First-principles data

## YMg$_{2}$Pt$_{2}$ (space group I4/mmm, No. 139)
DFT-r2SCAN results
lightness (L*): 78
CIELAB a* (+ red, − green): 7
CIELAB b*: 5
CIELAB chroma: 8

## TiNb₂AuN (space group P4/mmm)
DFT-r2SCAN results
lightness (L*): 80
CIELAB a* (+ red, − green): 0.00
CIELAB b*: 1
CIELAB chroma: 1

## CaYNiO$_{4}$ (space group I4mm, No. 107)
r²SCAN+U results
lightness (L*): 38
CIELAB a* (+ red, − green): 13
CIELAB b*: -9
CIELAB chroma: 16

## Pd$_{3}$Zn$_{5}$ (space group Cmmm, No. 65)
DFT-r2SCAN results
lightness (L*): 81
CIELAB a* (+ red, − green): 4
CIELAB b*: 14
CIELAB chroma: 14